According to HSE06 on r²SCAN geometries, a Zn atom (bonded to 3 O at 1.85 to 1.91 Å) in low-density non-crystalline InGaZnO₄ (mass density 5.24 g/cm³) (pristine structure from quench run 3) (remark: such values missed their lab check; a learned potential made the glass) has a ⁶⁷Zn C_Q of 54.4 MHz.